Computed values

LDA run on cobalt(II) oxide(11-20) surface [P6_3mc], 8.6 Å thin film (remark: not the ground state) finished: calculated band gap = 0.00 eV